DFT results

[r2SCAN+rVV10] Cs4OI2 (I4/mmm): hole effective mass in the ab plane = 0.79 m₀
[r2SCAN+rVV10] Rb2Sc2PaSe6 (C2/m): Bader volume averaged over Rb sites = 28.9 Å³, Bader volume averaged over Sc sites = 11.0 Å³, Bader volume averaged over Pa sites = 21.1 Å³, Bader volume averaged over Se sites = 37.2 Å³
[r²SCAN] NaCoPu2O8 (Cmmm): enthalpy of formation = -2.21 eV atom⁻¹
[r²SCAN] trigonal LaF3: conduction-band effective mass parallel to the ab plane = 46 m₀
[r²SCAN] NiCu2Sn4 (C2/m): enthalpy of formation = -0.02 eV atom⁻¹
[r²SCAN] Sr2ZnMoO6 (I4/m): magnitude of CQ(Zn) = 1.92 MHz, highest-frequency Zn NQR line = 0.577 MHz, principal EFG component Vzz at the Mo site = 1.40 ×10²¹ V/m², ηQ(Mo) = 0.00, magnitude of CQ(Mo) = 0.746 MHz, highest-frequency Mo NQR line = 0.224 MHz
[GW (G0W0 from r2SCAN)] Ca3Al2P4 (C2/c): theoretical minimum direct band gap = 2.36 eV, Z(VBM) = 0.76, Z(CBM) = 0.78
[r²SCAN] Ag2Al7 (P-31m): shortest Al–Al bond length = 2.79 Å, nearest-neighbour bond length d(Ag–Al) = 2.85 Å